Calculated properties

[r2SCAN+D3(BJ)] ordered BeZnS₀.₅Te₁.₅ [Cm]: calculated smallest valence-to-conduction band gap at the same k-point = 1.753 eV